Calculated properties

When a neutral Ge vacancy (site 7 of 10) in Ge5Si2 (space group Cm) (42-atom cell, Ge-rich) is calculated with r2SCAN+rVV10 (remark: doubtful: it includes the strain energy of another functional's geometry), the formation energy is 3.06 eV.
When the neutral nitrogen interstitial in In3CuAu12 (space group Amm2) (32-atom supercell, referenced to the pure elements) is calculated with PBEsol, the formation energy is 2.81 eV.
We ran r2SCAN+SOC on a neutral titanium-site vacancy in AuTi2 (space group I4/mmm) (supercell of 27 atoms, under titanium-rich conditions) (remark: doubtful: it includes the strain energy of another functional's geometry) and found that its formation energy is 2.96 eV.
When a neutral oxygen-site vacancy in HfGeO4 (hafnium germanate) (space group P4/nbm) (48-atom supercell, referenced to the pure elements) is calculated with optB88-vdW (remark: doubtful: it includes the strain energy of another functional's geometry), the formation energy is 4.09 eV.
We ran PET-OMat-S+D3(BJ) (machine-learned potential) on a neutral copper-site vacancy in GaHg2CuSe4 (space group I-42m) (32-atom supercell, referenced to the pure elements) and found that its formation energy is 0.26 eV.
We ran PET-MAD-S 1.6 (machine-learned potential) on a neutral Ge vacancy (site 9 of 10) in SnGe5 (space group P1) (36-atom cell, Ge-rich) and found that its formation energy is 1.47 eV.
When a neutral barium-site vacancy in BaP2O4H4 (space group Ccce) (44-atom supercell, referenced to the pure elements) is calculated with rVV10, the formation energy is 11.07 eV.
When a neutral tellurium-site vacancy (site 3 of 4) in Cd3MgSe2Te2 (space group P3m1) (48-atom supercell, referenced to the pure elements) is calculated with r2SCAN, the formation energy is 3.83 eV.
When a neutral indium-site vacancy (site 3 of 5) in Ga2In5P3As4 (space group Cm) (42-atom supercell, referenced to the pure elements) is calculated with HSE06 (remark: doubtful: it includes the strain energy of another functional's geometry), the formation energy is 4.90 eV.
When a neutral phosphorus antisite on the bismuth site in Ti2PBi (space group P6_3/mmc) (32-atom supercell, referenced to the pure elements) is calculated with PBEsol, the formation energy is -1.03 eV.
When a neutral Sb-on-Ti antisite (14-fold site) in Ti6CoSb2 (space group P-62m) (27-atom cell, from the pure elements) is calculated with PET-MAD-S 1.6 (machine-learned potential), the formation energy is 0.56 eV.
When a neutral yttrium-site vacancy (site 1 of 2) in Y3LaTe4 (space group Cmmm) (48-atom supercell, referenced to the pure elements) is calculated with HSE06 (remark: doubtful: it includes the strain energy of another functional's geometry), the formation energy is 0.52 eV.
We ran LAK on neutral interstitial iron in FeNa2Se2 (space group Ibam) (30-atom supercell, referenced to the pure elements) (remark: not the ground state; doubtful: it includes the strain energy of another functional's geometry) and found that its formation energy is 2.50 eV.
When a neutral selenium-site vacancy (site 1 of 3) in Nb2PdSe6 (space group C2/m) (45-atom supercell, referenced to the pure elements) is calculated with TM (remark: doubtful: it includes the strain energy of another functional's geometry), the formation energy is 2.72 eV.
When a neutral gallium-site vacancy in GaInFeO4 (space group Imma) (28-atom supercell, referenced to the pure elements) is calculated with r2SCAN (remark: doubtful), the formation energy is 2.76 eV.
We ran r2SCAN on a neutral aluminum antisite on the germanium site in Al3CuZr3Ge2 (space group P-62m) (27-atom supercell, referenced to the pure elements) and found that its formation energy is 0.55 eV.
We ran rMS-RPBEl on the neutral hydrogen interstitial in Pt7Ir (space group Fm-3m) (supercell of 32 atoms, under iridium-rich conditions) (remark: doubtful: it includes the strain energy of another functional's geometry) and found that its formation energy is 0.77 eV.
When a neutral Zn vacancy in RbLiZnSe2 (space group I-4m2) (25-atom cell, from the pure elements) is calculated with PBEsol (remark: doubtful), the formation energy is 3.29 eV.
We ran r2SCAN on a neutral titanium-site vacancy (site 1 of 3) in Ga2Ti5C3 (space group R-3m) (40-atom supercell, referenced to the pure elements) and found that its formation energy is 7.65 eV.
We ran PET-OMAD-S (machine-learned potential) on a neutral sulfur-site vacancy (5-fold site) in ZrSc6S8 (space group Fm-3m) (30-atom supercell, referenced to the pure elements) and found that its formation energy is 4.13 eV.
We ran HSE06 on a neutral Cd-on-Mg antisite (site 1 of 3) in Mg3CdZn3O7 (space group Cm) (28-atom cell, from the pure elements) (remark: doubtful: it includes the strain energy of another functional's geometry) and found that its formation energy is 3.60 eV.
We ran r2SCAN on a neutral In-on-Al antisite (next to 10 Al and 2 In) in InAl8 (space group I4/mmm) (27-atom cell, Al-rich) and found that its formation energy is -0.08 eV.
We ran PBEsol on a neutral scandium-site vacancy in ScY2LaP4 (space group P2/m) (32-atom supercell, referenced to the pure elements) and found that its formation energy is 6.66 eV.
When a neutral oxygen-site vacancy (4-fold site) in TaCrSr2O6 (space group I4/m) (30-atom supercell, referenced to the pure elements) is calculated with PBEsol (remark: not the ground state), the formation energy is 5.77 eV.